Computed values

formula	symmetry	theory	result
BeCd2ZnS4	R3m	HSE	cell length a 3.879 Å; c lattice constant 38.94 Å; crystal density 4.196 g/cm^3; mean nearest-neighbour (NN) spacing 2.328 Å; shortest interatomic contact 2.059 Å
ordered Ta0.5Nb0.5W0.5Mo0.5	P4mm	MACE-MPA-0 (machine-learned potential)	elastic stiffness constant C44 56.27 GPa; Poisson's ratio (Voigt–Reuss–Hill average) 0.363; longitudinal wave velocity of the polycrystalline aggregate 5.348 km/s; transverse sound velocity v_t of the polycrystalline aggregate 2.477 km/s; elastic-constant Debye temperature T_D 323.1 K